Computed values

When CdInAsS (No. 160) (ε_[0001] = -0.75%, uniaxial) is calculated with HSE06, the mean transverse normal strain is 0.193 %.
When TaSnSe2 (No. 187) (ε_[1-100] = -2.25%, uniaxial) is calculated with r²SCAN, the mean transverse normal strain is 0.479 %.